* Re (0001)/ML MoSe2 junction: r2SCAN+rVV10 unrelaxed work of separation 1.37 J/m², spacing 2.52 Å, work function of the contact 5.06 eV, change of vacuum level on adding the sheet -0.628 eV
* Bi3Pt on amorphous SiO2: r2SCAN with HSE06 band edges (remark: a learned potential made the glass; doubtful) hole barrier 5.27 eV
* interface between Rh (001) and PbF2 (110): r2SCAN+rVV10 spacing 2.16 Å
* P4/mmm FePd (100)/Pnma YAlO3 (001) interface: r2SCAN+rVV10 (remark: this method failed a lab check: work of separation) work of separation 1.68 J/m²